With r2SCAN, we obtain for Al8CuIr2 in Immm a R at λ = 450 nm of 59 %, a R at λ = 550 nm of 54 %, a R at λ = 633 nm of 56 % and a R at λ = 650 nm of 55 %. Calculations on GaIrBa in P6_3/mmc with r2SCAN yield a R at λ = 450 nm of 53 %, a R at λ = 550 nm of 57 %, a R at λ = 633 nm of 56 % and a R at λ = 650 nm of 53 %.